PdNiIn in P4/nmm was studied in DFT (LDA), where its density of states N(E) averaged over approximately E<sub>F</sub> ± 0.2 eV equals 0.596 states/eV per atom.
Within DFT (PBEsol), ZrIn<sub>2</sub>Al in I4/mmm is found to have a density of states N(E) averaged over approximately E<sub>F</sub> ± 0.2 eV of 0.344 states/eV per atom, a Fermi-surface average of v<sub>F</sub> of 6.291 10⁵ m/s, a polycrystalline shear modulus in the Voigt-Reuss-Hill approximation of 65.31 GPa, a modulus of elasticity (Hill average) of 159.3 GPa, a C11 of 163.2 GPa and a C12 of 82.60 GPa.